Simulation summary

Compound	System	Functional	Remark	Result
MoO adsorbed on Si-terminated tetragonal MoSi2(112) precovered with 12.1 O per nm²	1.24 nm² cell	optB88-vdW//rev-vdW-DF2	the same calculation in rev-vdW-DF2 missed its lab check on clean surfaces; the surface itself rearranges; the layer rearranges into a higher form than its reference, and a lower one may exist; an adsorbed atom has sunk below the surface; the layer has a lower arrangement that the search missed; may include a further rebuilding of the surface	formation energy E<sub>f</sub> with respect to solid molybdenum and gaseous H<sub>2</sub>O and H<sub>2</sub> 0.84 eV; change in E<sub>ads</sub> with respect to the pristine surface (positive = less strongly bound) 1.55 eV
a-In-Ga-Zn-O (In:Ga:Zn = 3:1:1) containing an F_i defect	at a site where it rests at charge -1 as a fluoride ion, with F bonded to In at 2.20 Å, In at 2.26 Å, Fermi level at the conduction band minimum, against ½F2	HISS	a learned potential made the glass; not checked against measurements; one site in one model	E<sub>f</sub> (q = -1) -4.00 eV
O interstitial defect in the vicinity of the orthorhombic HfO<sub>2</sub>(100)/a-SiO<sub>2</sub> interface	6.2 Å into the amorphous SiO2 from interface 2, bonded to 2 Si at charge 0, bonded to 2 Si at charge -2, Fermi level at the VBM of orthorhombic HfO2, against O2 molecules	HSE06 hybrid DFT	one site in one model; its depth differs with its charge; not checked against measurements	E<sub>f</sub> (q = -2) 7.62 eV
Br-precovered Mo(110) (5.3 Br per nm²) with adsorbed HCOO	1.12 nm² cell	rev-vdW-DF2	this method missed its lab check on clean surfaces; the layer rearranges into a higher form than its reference, and a lower one may exist	ΔE<sub>f</sub> (vs. H<sub>2</sub>O(g), CH<sub>4</sub>(g), H<sub>2</sub>(g)) 0.43 eV; change in E<sub>ads</sub> with respect to the pristine surface (positive = less strongly bound) 0.58 eV
a-In-Ga-Zn-O (In:Ga:Zn = 4:1:1) containing an O_i defect	at a site where it rests at charge 0 as a peroxide ion, with O bonded to Zn at 2.04 Å, In at 2.20 Å, In at 2.46 Å, and O bonded to In at 2.10 Å, In at 2.35 Å, Fermi level at the conduction band minimum, against ½O2	HISS	a learned potential made the glass; not checked against measurements, and a related check on crystals missed; one site in one model	E<sub>f</sub> (q = 0) 1.02 eV; E<sub>f</sub> (q = -2) -1.36 eV
SiC on Si-terminated MnP-type RhSi(011), axes b < a < c	-	r2SCAN+rVV10//rev-vdW-DF2	the same calculation in rev-vdW-DF2 missed its lab check; the surface itself rearranges	ΔE<sub>f</sub> (vs. CH<sub>4</sub>(g), SiH<sub>4</sub>(g), H<sub>2</sub>(g)) 2.71 eV
CH<sub>3</sub>CNCH<sub>3</sub> adsorbed on the Co/Si-terminated CoSi<sub>2</sub>(110) surface	-	optB88-vdW//rev-vdW-DF2	the same calculation in rev-vdW-DF2 missed its lab check	ΔE<sub>f</sub> (vs. CH<sub>4</sub>(g), NH<sub>3</sub>(g), H<sub>2</sub>(g)) 1.81 eV
Mo(HBr)(NH) bound to the (001) face of β-Mo<sub>2</sub>N terminated by both molybdenum and nitrogen	-	RPBE//rev-vdW-DF2	the same calculation in rev-vdW-DF2 missed its lab check	formation energy relative to Mo(s), HBr(g), NH<sub>3</sub>(g) and H<sub>2</sub>(g) 1.32 eV